[r²SCAN] monoclinic MnNi3Ga in C2/c: elongation of the Wulff polyhedron = 1.073, flatness of the equilibrium crystal shape = 1.01, average surface energy γ_avg of the Wulff particle = 1.92 J/m², formation energy of a 5 nm nanoparticle = -0.101 eV/atom, Wulff shape sphericity Ψ = 0.94
[HSE06] triclinic CoIn24As7Te24 in P1: theoretical Eg = 0.31 eV
[r²SCAN] BeCdGe2P4 in I-4: K0 = 82 GPa
[r²SCAN] hexagonal Re3Fe2Si3 in P63/mcm: theoretical Eg = 0.00 eV
[r²SCAN+rVV10] orthorhombic Fe3Sb2O4Br4 in Cmce: formation energy from the elements = -1.12 eV/atom
[r²SCAN] cubic PtSi2 in Fm-3m: theoretical Eg = 0.00 eV
[r²SCAN+rVV10] rhombohedral SeF6 (0001) surface in R-3: E_vac − E_VBM = 10.95 eV
[r²SCAN] CuPdO2 in Pmmm: mean atomic volume = 11.7 Å³ per atom